Formula  Symmetry  System  Theory  Work function [eV]
cubic DyMg  Pm3̄m, #221  (111) facet, top layer Mg, then Dy  DFT (r2SCAN)  3.47
tetragonal LaFe₄Al₈  I4/mmm, #139  (110) facet, top layer LaFe₂, then 2 Al  DFT (r2SCAN)  3.08